Formula, Space group, System, Method, Vacuum work function [eV]
tetragonal SrPtAgGa₂, P4/nmm, "(100) facet, 8.8-Å-thick slab", r2SCAN, 3.7
tetragonal PdCuZnAl, P4mm, "(110) facet, 6.4-Å-thick slab", r2SCAN+D3(BJ), 4.7